Relaxed structures from a DFT study of a free-standing (011) film of 3 cation layers cut from polar orthorhombic (Pca21) HfO2; polar axis c, bare, faces named by its polarization as cut

They can include metastable forms, forms that only their symmetry keeps from distorting, and reference structures, such as a clean host or a free molecule. Many lattices were held, and may come from another functional. Learned potentials proposed many of the starting structures, and made any amorphous part.

A film (6 Hf and 12 O atoms), relaxed in r2SCAN+rVV10:
18
Lattice="5.2247 0 0 0 7.1084 0 0 0 19.2" pbc="T T F"
O 0.167 1.207 7.023
O 4.605 4.854 7.077
Hf 4.627 2.94 7.633
O 2.817 2.332 7.879
Hf 0.142 6.512 7.895
O 1.608 5.361 8.551
O 3.977 6.959 9.294
O 1.161 0.462 9.734
O 4.654 2.856 9.665
Hf 2.682 1.831 9.801
Hf 2.484 5.775 10.289
O 2.041 3.574 10.534
Hf 5.064 0.143 11.302
Hf 0.225 3.705 11.346
O 3.121 0.629 11.412
O 4.063 5.175 11.364
O 1.129 5.696 11.779
O 0.222 1.926 12.177
